[HSE06 + SOC] In2S3 (indium sulfide) (#109), holes in the valence band: Seebeck coefficient at 900 K (doping 1e+18 per cm³) = 749 μV/K, Seebeck coefficient at 900 K (doping 1e+19 per cm³) = 550 μV/K, Seebeck coefficient at 900 K (doping 1e+20 per cm³) = 353 μV/K, Seebeck coefficient at 900 K (doping 1e+21 per cm³) = 161 μV/K
[DFT (r2SCAN)] Y4TiSi2O9F6 (Cmcm), at 300 K: cubic forces at classical thermal displacements percent of harmonic = 14, four phonon percent of heat carrying phonons scattering = 6, tunnelling percent of conductivity = 14
[hybrid DFT (HSE06)] Li2BaMnV2O8 (#147): electronic permittivity = 3.69, refractive index = 1.92, birefringence = 0.053, reflectance below the gap = 0.100, electronic polarisability = 19.7 Å³ per formula unit
[DFT (r2SCAN)] HgZnS2 (Cm): highest phonon frequency = 328 cm-1, highest longitudinal phonon frequency at gamma = 328 cm-1, mean phonon frequency = 178 cm-1, Debye temperature of the mean phonon frequency = 341 K, widest phonon gap = 28 cm-1, zero point energy = 33.0 meV/atom
[r2SCAN+rVV10] BaSiP2 (C2/c): mean phonon frequency (Ba) = 79 cm-1, mean phonon frequency (Si) = 344 cm-1, mean phonon frequency (P) = 263 cm-1
[r2SCAN + SOC] ErAgSn (P63mc) (remark: The undoped crystal's own electrons and holes change the coefficient by 10 μV/K or more up to 10²⁰ per cm³ at 300 K, up to 10²⁰ at 600 K and up to 10²¹ at 900 K, and the second set's often at heavier doping and lower temperature too. Those values, of which some even have their sign reversed, hang on the overlap, and on giving electrons and holes the same relaxation time. r2SCAN can close a real gap. In the DFT code and without spin-orbit coupling, HSE06 gives these bands no gap): undoped Seebeck coefficient (a, 300 K) = -13 μV/K, undoped Seebeck coefficient (a, 600 K) = -25 μV/K, undoped Seebeck coefficient (a, 900 K) = -31 μV/K, undoped Seebeck coefficient (c, 300 K) = -15 μV/K, undoped Seebeck coefficient (c, 600 K) = -27 μV/K, undoped Seebeck coefficient (c, 900 K) = -31 μV/K
[DFT (r2SCAN)] Cu2ZnGeTe2S2 (C2): highest phonon frequency = 341 cm-1, highest longitudinal phonon frequency at gamma = 341 cm-1, mean phonon frequency = 165 cm-1, Debye temperature of the mean phonon frequency = 317 K, widest phonon gap = 27 cm-1, zero point energy = 30.7 meV/atom
[DFT (r2SCAN)] brownmillerite-type Sr2In2O5: mean on site force constant (Sr) = 111 N/m, mean on site force constant (In) = 294 N/m, mean on site force constant (O) = 155 N/m